r²SCAN+rVV10//rev-vdW-DF2 gives CH$_{3}$C(O)CCHC(CCH)CH(C)CH$_{2}$* dissociation into CH$_{2}$CH(C)C(CCH)CHC* and CH$_{3}$CO* on Ru(10$\bar{1}$5) (remark: the same calculation in rev-vdW-DF2 missed its lab check) a forward activation barrier from the adsorbed reactant of 0.66 eV.